Simulation summary

Crystal	Space group	System	Theory	Result	measured
AuAlSn₂	P3̄m1	-	WC	density of states within about 0.2 eV of the Fermi level 0.397 states/eV per atom; mean Fermi velocity 7.327 10⁵ m/s	-
Ni₅AuSn₂	Amm2	-	PBEsol+SOC	density of states within about 0.2 eV of the Fermi level 0.603 states/eV per atom	-
Sr₂TiMoO₆	P4/mmm	-	r2SCAN	density of states within about 0.2 eV of the Fermi level 0.230 states/eV per atom	-
D03 Cu₃Sn	-	-	PBE	density of states within about 0.2 eV of the Fermi level 0.219 states/eV per atom; mean Fermi velocity 12.15 10⁵ m/s	-
Hf2MoCN2	P-3m1	-	PBE	density of states within about 0.2 eV of the Fermi level 0.395 states/eV per atom	-
TaWS₄	Cm	-	optB88-vdW	density of states within about 0.2 eV of the Fermi level 0.400 states/eV per atom	-
VTaC₂	P4/mmm	-	r2SCAN	density of states within about 0.2 eV of the Fermi level 0.489 states/eV per atom; mean Fermi velocity 5.342 10⁵ m/s	-
Hf2Pd	I4/mmm	-	r2SCAN+rVV10	density of states within about 0.2 eV of the Fermi level 0.579 states/eV per atom; mean Fermi velocity 5.056 10⁵ m/s; shear modulus (Hill average) 60.58 GPa; Young's modulus (Hill average) 160.1 GPa; elastic constant C11 246.9 GPa; elastic constant C12 94.16 GPa	-
Mg₃CuO₄	Pm3̄m	-	PBEsol	density of states within about 0.2 eV of the Fermi level 0.165 states/eV per atom; shear modulus (Hill average) 106.7 GPa; Young's modulus (Hill average) 265.0 GPa; elastic constant C11 291.1 GPa; elastic constant C12 111.0 GPa; elastic constant C44 119.5 GPa	-
B2 CoFe	Pm3̄m	+3% [111] uniaxial strain, lateral dimensions fixed	WC	density of states within about 0.2 eV of the Fermi level 0.739 states/eV per atom; mean Fermi velocity 3.764 10⁵ m/s; spin polarisation near the Fermi level -58.08 %; largest spin moment on one atom 2.762 μB	unstrained CoFe (Pm-3m): ordered moment = 2.8 μB (for Fe, ordered alloy, approximate, neutron diffraction and magnetization)
Ba₂GeMoO₆	P4/mmm	-	PBE	density of states within about 0.2 eV of the Fermi level 0.243 states/eV per atom; spin polarisation near the Fermi level 24.18 %; shear modulus (Hill average) 85.75 GPa; Young's modulus (Hill average) 204.6 GPa; elastic constant C11 264.3 GPa; elastic constant C12 77.31 GPa	-
WMo₆	Fmmm	-	LDA	density of states within about 0.2 eV of the Fermi level 0.574 states/eV per atom	-